crystal  space group  system  method  result
KNaThF6  P-3  (10-10) surface, ending in half a plane of Na over F  r²SCAN  surface energy 0.45 J/m²
tetragonal CoIr  I4₁/amd  (001) surface plane, terminated by CoIr over CoIr  r²SCAN  work function 5.08 eV
monoclinic SrRhSi₂  P2₁/m  (001) surface plane, terminated by Si over Sr  r²SCAN  surface energy 1.01 J/m²
tetragonal Ni₂CuAl  P4/mmm  (111) surface plane, terminated by Ni₂CuAl over Ni₂CuAl  r²SCAN  work function 4.92 eV